Calculated properties

At the PBE0-D3(BJ) level, the gas-phase reaction NbF4Cl → NbF4 + Cl shows a d(Nb-Cl) to the leaving ligand in the reactant of 2.256 Å, a cumulative Wiberg-Mayer bond order of the leaving ligand to the remaining fragment of 1.06, a relaxed force constant of the breaking bond of 266 N/m, a q_Bader(LG), reactant (LG = leaving group) of -0.49 e and a De (frozen fragment geometries) of 442 kJ/mol.